Calculated properties

HfTa2Fe3Sb3 in Imm2, wavelength: 827, thickness: 10; DFT-r2SCAN; least plasma energy over polarisations 1.88 eV; ratio of the second-greatest to the greatest of the three principal plasma energies 0.92; reflectance at 827 nm 42 %; plasmonic quality −ε1/ε2 at 827 nm 0.00; lightness L* 76; redness a* -2
AgGe2P3 in Cmc21; DFT-r2SCAN; density 4.52 g/cm³; energy above competing phases 129 meV/atom; cohesive energy 3.38 eV/atom
MnFeSi2 in P21, double counting: fixed, bands: r2scan, kelvin: 600; r2SCAN+DMFT at 600 K with a fixed double counting, paramagnetic, with an assumed rate for phonons; resistivity at 600 K by DMFT 247 μΩ cm; Seebeck coefficient at 600 K by DMFT 27 μV/K
Al7Sb9 in R3m; r2SCAN+rVV10; net moment 0.0 μB/atom